Formula  Symmetry  System  Theory  Result  measured
trigonal Mg2O4Si  P-3m1, #164  -  GGA-PBEsol  softest optical mode frequency at q = 0 (negative if unstable) 145.2 1/cm; average lattice thermal conductivity at 300 K 8.476 W m⁻¹ K⁻¹; lattice thermal conductivity perpendicular to the c axis at 300 K 5.950 W m⁻¹ K⁻¹; κ_ph ∥ c at 300 K 13.53 W m⁻¹ K⁻¹; average lattice thermal conductivity of the isotopically pure crystal at 300 K 8.629 W m⁻¹ K⁻¹  Mg2O4Si (forsterite, Pnma): thermal conductivity 5.12 W/(m K), thermal conductivity 3.3 W/(m K) (ceramic)
monoclinic Ir7NiTa4  C2/m, #12  -  PET-OMat-S (machine-learned potential)  softest optical mode frequency at q = 0 (negative if unstable) 59.36 1/cm  -
hexagonal BRu  P-6m2, #187  +2% biaxial strain in the (10-10) plane, other dimensions held  GGA-PBEsol  softest optical mode frequency at q = 0 (negative if unstable) 503.2 1/cm  -
tetragonal Br2Cl4Cs2Mo  I4/mmm, #139  -  PET-OMat-S (machine-learned potential)  softest optical mode frequency at q = 0 (negative if unstable) 29.36 1/cm  -
tetragonal Ag2BaSn2  I4/mmm, #139  -  r²SCAN  softest optical mode frequency at q = 0 (negative if unstable) 15.21 1/cm  -
cubic MoSi  P213, #198  on the lattice of VSi  GGA-PBEsol  softest optical mode frequency at q = 0 (negative if unstable) 152.9 1/cm  -
orthorhombic N2NbTi3  Imm2, #44  -  GGA-PBEsol  softest optical mode frequency at q = 0 (negative if unstable) 194.8 1/cm; electron-phonon coupling parameter 0.535; average distance an electron travels between collisions at 300 K 3.048 nm  -
tetragonal Al3CoNiRu  P4mm, #99  +2% biaxial strain in the (110) plane  GGA-PBEsol  softest optical mode frequency at q = 0 (negative if unstable) 125.2 1/cm  -
rhombohedral Cd3HgS2Se2  R3m, #160  +3% biaxial strain in the (10-10) plane  PET-MAD-S 1.6 (machine-learned potential)  softest optical mode frequency at q = 0 (negative if unstable) 22.89 1/cm  -
trigonal Hf2SSe5Zr  P3m1, #156  on the lattice of Hf2TiSSe5  rVV10  softest optical mode frequency at q = 0 (negative if unstable) 21.64 1/cm  -
tetragonal AgGaHg2Se4  I-42m, #121  -  PET-OMat-S (machine-learned potential)  softest optical mode frequency at q = 0 (negative if unstable) 24.14 1/cm; average lattice thermal conductivity at 300 K 0.688 W m⁻¹ K⁻¹; lattice thermal conductivity perpendicular to the c axis at 300 K 0.720 W m⁻¹ K⁻¹; κ_ph ∥ c at 300 K 0.624 W m⁻¹ K⁻¹; average lattice thermal conductivity of the isotopically pure crystal at 300 K 0.690 W m⁻¹ K⁻¹  -
hexagonal Al3AuCuNiY3  P-6, #174  -  PET-OMat-S (machine-learned potential)  softest optical mode frequency at q = 0 (negative if unstable) 86.17 1/cm  -